First-principles data

The recoil ejection of HfF from the surface of initially bare amorphous HfO2 surface modified by 0.8 added HF per nm² (T = 0 K, supercell area 1.19 nm², outward normal recoil of the whole HfF species, with its Hf atom 2.00 Å deeper than the topmost atom and 5 Hf–O bonds to the surface) was studied in r²SCAN molecular dynamics (remark: not checked against measurements; may be off, as the trajectory didn't conserve energy well; a weaker kick sends it skimming sideways, and might free it in the end; a learned potential made the glass; the threshold for a recoil of one of its atoms alone could be quite different), where its Eth (Hf ejected as HfFO2) equals 25.9 eV.
Within r²SCAN molecular dynamics, the recoil ejection of H from the surface of rearranged form of amorphous Al2O3 with OH (kick along the outward normal to the H atom, which has 1 H-O bond to the surface and is outermost, 1.11 nm² cell at 0 K) (remark: not checked against measurements; a weaker kick sends it skimming sideways, and might free it in the end; a learned potential made the glass) is found to have a threshold energy for recoil ejection of 6.72 eV and a recoil-threshold to frozen-atom-removal energy ratio of 1.22.
Within r²SCAN molecular dynamics, the recoil ejection of SiF(OH) from the surface of originally bare, Si–O–Si-bridged α-quartz SiO2(0001) to which HF has been added at 3.5 per nm² (T = 0 K, supercell area 1.44 nm², outward normal recoil of the whole SiF(OH) species, with its Si atom 2.08 Å deeper than the topmost atom and 2 Si–O bonds to the surface) (remark: not checked against measurements; may be off, as the trajectory didn't conserve energy well; the threshold for a recoil of one of its atoms alone could be quite different) is found to have an Eth (Si ejected as SiFO(OH)) of 19.6 eV.
The recoil ejection of AlBr from the surface of initially clean Al(110) with 4.4 Br atoms added per nm² (whole AlBr group kicked along the outward surface normal, 7 Al–Al bonds to the surface, group's Al atom 2.31 Å below the topmost atom, 0.90 nm² cell, 0 K) was studied in r²SCAN molecular dynamics (remark: this method missed its lab check on differences between elements' cohesive energies; the threshold for a recoil of one of its atoms alone could be quite different), where its threshold energy for recoil ejection equals 3.07 eV and its recoil-threshold to frozen-atom-removal energy ratio equals 1.22.